- third transition state in the aqueous cleavage of the Ge-O bond of Ge(OH)3-OSiH3 (a cluster model of SiGe's oxide) by H3PO4, 1 further explicit water, etchant at 1 mol/L, associative path; at this point: Ge-O breaks: ωB97M-V/SMD//B3LYP-D4 Wiberg bond index of the Ge–O bond to the leaving group 0.09, charge of the central Ge in Knizia's intrinsic atomic orbital scheme 1.79 e, partial charge on the leaving oxygen from intrinsic atomic orbital analysis -0.87 e
- second transition state for hydrolysis of the Ge–O bond in the GeO2 cluster model Ge(OH)3-OGe(OH)3 in water, 4 further explicit waters, in pure water, associative path; at this point: H transfer: ωB97M-V/SMD//B3LYP-D4 Wiberg bond index of the Ge–O bond to the leaving group 0.64, charge of the central Ge in Knizia's intrinsic atomic orbital scheme 1.72 e, partial charge on the leaving oxygen from intrinsic atomic orbital analysis -0.92 e
- the third transition state in the aqueous cleavage of the Ge-O bond of Ge(OH)-OGeOH (a cluster model of GeO) by acid hydrolysis with H3O⁺, 3 further explicit waters, etchant at 1 mol/L, associative path; at this point: Ge-O forms: ωB97M-V/SMD//B3LYP-D4 Wiberg bond index of the Ge–O bond to the leaving group 0.51, charge of the central Ge in Knizia's intrinsic atomic orbital scheme 0.93 e, partial charge on the leaving oxygen from intrinsic atomic orbital analysis -0.74 e, Wiberg bond index of the forming Ge–O bond 0.06
- the second transition state in the aqueous cleavage of the Ge-O bond of Ge(GeH3)2(OH)-OGeH3 (a cluster model of germanium's native oxide) by OH⁻, 3 further explicit waters, etchant at 1 mol/L, associative path; at this point: Ge-O breaks: ωB97M-V/SMD//B3LYP-D4 Wiberg bond index of the Ge–O bond to the leaving group 0.08, charge of the central Ge in Knizia's intrinsic atomic orbital scheme 0.92 e, partial charge on the leaving oxygen from intrinsic atomic orbital analysis -0.99 e